{"compound": "TiCr5", "space_group": "C2/m", "system": "-0.8% equibiaxial strain in (010)", "method": "DFT-PBEsol", "atomic volume [Å3/atom]": 11.7}
{"compound": "Nb2TiSiC4", "space_group": "P3m1", "system": "+1.6% uniaxial strain along [11-20]", "method": "DFT (LDA)", "electronic density of states near the Fermi level (within about 0.2 eV) [states/eV per atom]": 0.432}
{"compound": "Ba2AuP", "space_group": "R-3m", "method": "DFT-PBEsol", "softest optical mode frequency at q = 0 (negative if unstable) [cm⁻¹]": 57.21}
{"compound": "In2H2IBr3", "space_group": "P3m1", "system": "same cell size and shape as Sc2H2IBr3", "method": "rVV10", "remark": "without LO-TO splitting", "maximum zone-center phonon frequency (no LO-TO splitting) [cm⁻¹]": 879}
{"compound": "MoPd3", "space_group": "I4/mmm", "method": "AM05", "ΔEf [eV per atom]": -0.09}
{"compound": "V4GaPb", "space_group": "P4/mmm", "method": "DFT-PBEsol", "ΔEf [eV per atom]": 0.00}
{"compound": "Zn7S3Te4", "space_group": "Imm2", "system": "+3% [001]/[100] shear strain", "method": "DFT-PBEsol", "strain energy per atom [meV per atom]": 2.459, "shear component of the stress tensor [GPa]": 1.102}
{"compound": "TaSc2Ru3", "space_group": "P4/mmm", "method": "DFT-HSE06", "bulk modulus B0 [GPa]": 192}
{"compound": "CsCaLaBr6", "space_group": "P312", "method": "DFT (LDA)", "remark": "doubtful: it relaxed to a cell whose proportions differ from the given one's by over 8%", "atomic volume [Å3/atom]": 38.4}
{"compound": "CaLaPdCu", "space_group": "Amm2", "method": "r2SCAN+rVV10", "atomic volume [Å3/atom]": 24.1}
{"compound": "CsSrAlI6", "space_group": "P312", "method": "PET-OMAD-S (machine-learned potential)", "second-order elastic constant C11 [GPa]": 15.64, "second-order elastic constant C12 [GPa]": 11.55, "second-order elastic constant C13 [GPa]": 5.11, "second-order elastic constant C33 [GPa]": 17.49, "second-order elastic constant C44 [GPa]": 3.11}
{"compound": "Ag4Zn2SnGeS8", "space_group": "P1", "method": "HISS", "atomic volume [Å3/atom]": 22.3}